clean ruthenium (0001) surface, reaction Ru(EtCp)2 → C14H17Ru* + H* (by C-H scission; Ru(EtCp)2 = bis(ethylcyclopentadienyl)ruthenium) at a full inhibitor layer of aniline (bound by aniline → C6H6N* + ½ H2; 1.9 per nm²), less one molecule per cell,, 1.57 nm² cell by r2SCAN+rVV10 → reacting C···H separation at the transition state 1.45 Å, reacting H···Ru separation at the transition state 1.69 Å, reacting C···Ru separation at the transition state 2.11 Å
clean tungsten (110) surface, reaction Ru(EtCp)2 → C14H17Ru* + H* (by C-H scission; Ru(EtCp)2 = bis(ethylcyclopentadienyl)ruthenium) at a full inhibitor layer of pyridine (bound by pyridine → C5H4N* + ½ H2; 4.7 per nm²), less one molecule per cell,, 1.48 nm² cell by r2SCAN+rVV10 (remark: the inhibitors move aside, over an unknown barrier) → reacting C···H separation at the transition state 1.53 Å, reacting H···W separation at the transition state 2.51 Å, reacting C···W separation at the transition state 2.41 Å